Formula  Space group  Method  Result  measured
Ta2BS  P63/mmc  DFT (PBEsol)  density 12.25 g/cm³; energy above competing phases 14 meV/atom; states at Fermi level 0.30 per eV per atom  -
Tm-Pd-In compound Tm2Pd3In  P-3m1, #164  r2SCAN meta-GGA  density 11.13 g/cm³; energy above competing phases 28 meV/atom; states at Fermi level 0.48 per eV per atom  -
indium zirconium nitride InZr3N2  P63/mmc, #194  r2SCAN+rVV10  density 7.44 g/cm³; energy above competing phases 25 meV/atom; cohesive energy 6.53 eV/atom; states at Fermi level 0.48 per eV per atom  -
yttrium copper silicide Y2Cu3Si  Pmm2, #25  r2SCAN meta-GGA  density 5.97 g/cm³; energy above competing phases 47 meV/atom; cohesive energy 4.54 eV/atom; states at Fermi level 0.58 per eV per atom  -
Sr-Pt-In compound Sr2Pt2In  C2/c, #15  r2SCAN+rVV10  density 9.12 g/cm³; energy above competing phases -37 meV/atom; cohesive energy 4.65 eV/atom; states at Fermi level 0.34 per eV per atom  -
Heusler Co2ZrSn  Fm-3m  r2SCAN meta-GGA  density 8.87 g/cm³; energy above competing phases -39 meV/atom; cohesive energy 5.00 eV/atom; states at Fermi level 0.19 per eV per atom  density = 8.99 g/cm³ (AlCu2Mn type, X-ray density)
lanthanum titanium oxide La4Ti3O12  R-3, #148  r2SCAN+rVV10  density 6.39 g/cm³; energy above competing phases -10 meV/atom; cohesive energy 7.19 eV/atom  -
La2Rh6P  Fm-3m  r2SCAN meta-GGA  density 9.91 g/cm³; energy above competing phases -4 meV/atom; cohesive energy 5.67 eV/atom; states at Fermi level 0.92 per eV per atom  -